DFT results

## non-crystalline InGaZnO4, Ga atom (bonded to 5 O; 3.96 Å from the defect) at an O vacancy (charge +2; the missing O was bonded to 2 In, 1 Ga and 1 Zn; nearest metals Zn at 2.5 Å, In at 2.5 Å, Ga at 2.7 Å, In at 2.8 Å and Zn at 3.1 Å)
LAK on r²SCAN geometries results
remark: such values missed their lab check; a learned potential made the glass
⁷¹Ga quadrupole coupling constant (C_Q): -5.3 MHz